DFT results

Q: What does DFT-PBEsol give for tetragonal KCuTiN2 [#115]?
A: The lowest ω_opt(Γ) (< 0 if imaginary) is 91.15 cm⁻¹.

Q: What does DFT-PBEsol give for tetragonal NbRu [#123]?
A: The lowest ω_opt(Γ) (< 0 if imaginary) is 135.4 cm⁻¹.

Task: estimate the PW91 result for cubic ordered Na0.75Li0.25Br [#215].
Answer: lowest ω_opt(Γ) (< 0 if imaginary) -34.68 cm⁻¹

Q: What does SevenNet-l3i5 (machine-learned potential) give for tetragonal LuYAl2O6 [#121]?
A: The lowest ω_opt(Γ) (< 0 if imaginary) is -191.8 cm⁻¹.

Task: estimate the DFT-PBEsol result for hexagonal diamond elemental silicon [#194] (uniaxially strained by +1.2% along [1-100]).
Answer: lowest ω_opt(Γ) (< 0 if imaginary) 93.40 cm⁻¹

Q: What does MACE-MPA-0 (machine-learned potential) give for monoclinic CoNi3Ge2Si2 [#6]?
A: The lowest ω_opt(Γ) (< 0 if imaginary) is 121.7 cm⁻¹.

Q: What does MACE-MPA-0 (machine-learned potential) give for tetragonal Pb6SnSe7 [#139]?
A: The lowest ω_opt(Γ) (< 0 if imaginary) is -58.16 cm⁻¹.

Q: What does GFN1-xTB (tight binding) give for trigonal ordered Ga0.5Al0.5As [#156] (ε_biax = -2% in the (0001) plane)?
A: The lowest ω_opt(Γ) (< 0 if imaginary) is 40.06 cm⁻¹.

Q: What does PET-OMat-S (machine-learned potential) give for Pb4CdSeTe4 [R3m]?
A: The lowest ω_opt(Γ) (< 0 if imaginary) is 17.39 cm⁻¹.

Task: estimate the rigid-ion Morse (force field) result for Zr3GeO8 [Amm2].
Answer: lowest ω_opt(Γ) (< 0 if imaginary) -178.8 cm⁻¹

Task: estimate the MACE-MPA-0 (machine-learned potential) result for monoclinic PbWO5 [#6].
Answer: lowest ω_opt(Γ) (< 0 if imaginary) 36.62 cm⁻¹

Task: estimate the MEAM (force field) result for rhombohedral MgAl [#166] (-3% [1-100] uniaxial strain, lateral dimensions fixed).
Answer: lowest ω_opt(Γ) (< 0 if imaginary) 160.7 cm⁻¹

Q: What does MACE-MPA-0 (machine-learned potential) give for trigonal SnZn3O4 [#156]?
A: The lowest ω_opt(Γ) (< 0 if imaginary) is 33.11 cm⁻¹.

Q: What does DFT-r2SCAN give for AlB2-type HfB2 [P6/mmm] (+3% uniaxial strain along [0001])?
A: The lowest ω_opt(Γ) (< 0 if imaginary) is 425.0 cm⁻¹.

Q: What does PET-OMat-S (machine-learned potential) give for rhombohedral TaBGe2 [#160]?
A: The lowest ω_opt(Γ) (< 0 if imaginary) is 68.60 cm⁻¹.

Q: What does DFT (LDA) give for hexagonal Zn2PF [#187]?
A: The lowest ω_opt(Γ) (< 0 if imaginary) is -59.71 cm⁻¹.

Q: What does DFT-PBE give for tetragonal ordered CsBr0.5I0.5 [#123]?
A: The lowest ω_opt(Γ) (< 0 if imaginary) is 30.76 cm⁻¹ and the mean high-frequency relative permittivity is 3.073.

Q: What does PET-OMAD-S (machine-learned potential) give for tetragonal Sn4ZnS5 [#139]?
A: The lowest ω_opt(Γ) (< 0 if imaginary) is -135.1 cm⁻¹.

Task: estimate the PET-OMat-S (machine-learned potential) result for Pb2GeSn [P3m1].
Answer: lowest ω_opt(Γ) (< 0 if imaginary) 24.89 cm⁻¹

Task: estimate the DFT-r2SCAN result for tetragonal TiTaCN [#123].
Answer: lowest ω_opt(Γ) (< 0 if imaginary) 212.4 cm⁻¹

Q: What does PET-OMAD-S (machine-learned potential) give for SnSi7C8 [Pm]?
A: The lowest ω_opt(Γ) (< 0 if imaginary) is 117.5 cm⁻¹.

Q: What does DFT-PBEsol give for β-MoSi2 [P6222] (+3.6% biaxial strain in the (0001) plane)?
A: The lowest ω_opt(Γ) (< 0 if imaginary) is 185.5 cm⁻¹.

Task: estimate the SevenNet-l3i5 (machine-learned potential) result for monoclinic Al5Co2MnPtNi [#6].
Answer: lowest ω_opt(Γ) (< 0 if imaginary) 81.42 cm⁻¹

Q: What does DFT (LDA) give for trigonal ordered In0.5Ga0.5P [#156]?
A: The lowest ω_opt(Γ) (< 0 if imaginary) is 59.77 cm⁻¹.